{"compound": "Sn4Mg7Ba3", "space_group": "C2/m", "method": "r²SCAN", "mean Bader basin volume (Ba) [Å³]": 29.5, "mean Bader basin volume (Mg) [Å³]": 14.3, "mean Bader basin volume (Sn) [Å³]": 55.5}
{"compound": "La4GeAs2Te", "space_group": "P2/m", "method": "r²SCAN+rVV10", "mean Bader basin volume (La) [Å³]": 23.7, "mean Bader basin volume (Ge) [Å³]": 38.1, "mean Bader basin volume (As) [Å³]": 36.2, "mean Bader basin volume (Te) [Å³]": 41.0}
{"compound": "EuPbTe2", "space_group": "P4/mmm", "method": "r²SCAN+rVV10", "mean Bader basin volume (Pb) [Å³]": 27.8, "mean Bader basin volume (Eu) [Å³]": 22.1, "mean Bader basin volume (Te) [Å³]": 44.3}
{"compound": "FeAs", "space_group": "P6_3/mmc", "method": "r²SCAN", "mean Bader basin volume (Fe) [Å³]": 10.9, "mean Bader basin volume (As) [Å³]": 19.2}
{"compound": "Al2NiFe", "space_group": "P4/mmm", "method": "r²SCAN", "mean Bader basin volume (Fe) [Å³]": 18.2, "mean Bader basin volume (Ni) [Å³]": 17.3, "mean Bader basin volume (Al) [Å³]": 6.0}
{"compound": "C12H16CdK2N12O16", "space_group": "C2/m", "method": "r²SCAN+rVV10", "mean Bader basin volume (K) [Å³]": 19.9, "mean Bader basin volume (Cd) [Å³]": 14.6, "mean Bader basin volume (C) [Å³]": 3.8, "mean Bader basin volume (O) [Å³]": 17.1, "mean Bader basin volume (N) [Å³]": 12.6, "mean Bader basin volume (H) [Å³]": 1.9}
{"compound": "RhAgO3", "space_group": "R-3", "method": "r²SCAN", "mean Bader basin volume (Ag) [Å³]": 16.1, "mean Bader basin volume (Rh) [Å³]": 10.6, "mean Bader basin volume (O) [Å³]": 11.4}
{"compound": "SnZnAgSc", "space_group": "Pmmm", "method": "r²SCAN", "mean Bader basin volume (Sc) [Å³]": 11.8, "mean Bader basin volume (Ag) [Å³]": 21.7, "mean Bader basin volume (Zn) [Å³]": 17.6, "mean Bader basin volume (Sn) [Å³]": 25.6}